Computed values

crystal, symmetry, case, method, remark, result
scandium copper telluride Sc4CuTe, "P2_1/m, No. 11", "substitutional P impurity at the Te site (PTe), dopant: P, 12.5%", DFT-r2SCAN, -, DOS near EF (about ±0.4 eV) 0.955 states/eV per atom
W2Mo4C5Si, P3m1, "neutral Si-on-Mo antisite (site 2 of 4), 48-atom cell, from the pure elements", DFT-HSE06, doubtful: it includes the strain energy of another functional's geometry, energy of formation 4.1 eV
TlInTiF6, Cm, "neutral F vacancy (site 1 of 4), 36-atom cell, from the pure elements", DFT-HSE06, doubtful: it includes the strain energy of another functional's geometry, energy of formation 4.7 eV
calcium lanthanum selenide CaLa3Se4, "Cmmm, No. 65", -, DFT-PBEsol, -, DOS near EF (about ±0.4 eV) 0.515 states/eV per atom